DFT results

La4Sn2C in I4/mmm, No. 139 was studied in r²SCAN, where its stiffness coefficient c11 equals 110 GPa, its stiffness coefficient c12 equals 19.4 GPa, its stiffness coefficient c13 equals 33.3 GPa, its stiffness coefficient c33 equals 106 GPa, its stiffness coefficient c44 equals 23.5 GPa and its stiffness coefficient c66 equals 33.0 GPa. Within r²SCAN, Ca3PdSn3 in C2/m, No. 12 is found to have a stiffness coefficient c11 of 93.5 GPa, a stiffness coefficient c12 of 25.8 GPa, a stiffness coefficient c13 of 33.8 GPa, a stiffness coefficient c22 of 96.8 GPa, a stiffness coefficient c23 of 36.0 GPa and a stiffness coefficient c33 of 86.7 GPa. Ca2FePdO6 in C2/m, No. 12 was studied in r2SCAN+U, where its stiffness coefficient c44 equals 39.9 GPa, its stiffness coefficient c55 equals 54.8 GPa, its stiffness coefficient c66 equals 25.9 GPa, its stiffness coefficient c15 equals -4.2 GPa, its stiffness coefficient c25 equals 3.8 GPa and its stiffness coefficient c35 equals -27.0 GPa. Within r²SCAN, Gd2Cr2C3 in C2/m, No. 12 is found to have a stiffness coefficient c46 of 19.4 GPa. Sc2RhGe2 in P4/mbm, No. 127 was studied in r²SCAN, where its stiffness coefficient c11 equals 186 GPa, its stiffness coefficient c12 equals 147 GPa, its stiffness coefficient c13 equals 71.9 GPa, its stiffness coefficient c33 equals 202 GPa, its stiffness coefficient c44 equals 75.4 GPa and its stiffness coefficient c66 equals 99.8 GPa. rubidium polyphosphate (RbPO3) in P2_1/c, No. 14 was studied in r²SCAN, where its stiffness coefficient c11 equals 44.4 GPa, its stiffness coefficient c12 equals 22.9 GPa, its stiffness coefficient c13 equals 16.7 GPa, its stiffness coefficient c22 equals 74.6 GPa, its stiffness coefficient c23 equals 9.8 GPa and its stiffness coefficient c33 equals 41.1 GPa. CuInSiS4 in I-4, No. 82 was studied in r²SCAN, where its stiffness coefficient c11 equals 68.9 GPa, its stiffness coefficient c12 equals 27.0 GPa, its stiffness coefficient c13 equals 42.2 GPa, its stiffness coefficient c33 equals 68.0 GPa, its stiffness coefficient c44 equals 36.6 GPa and its stiffness coefficient c66 equals 26.2 GPa. C2H6MnO6P2 in P-1, No. 2 was studied in r2SCAN+rVV10, where its stiffness coefficient c11 equals 88.0 GPa, its stiffness coefficient c12 equals 38.2 GPa, its stiffness coefficient c13 equals 48.4 GPa, its stiffness coefficient c22 equals 101 GPa, its stiffness coefficient c23 equals 38.9 GPa and its stiffness coefficient c33 equals 116 GPa.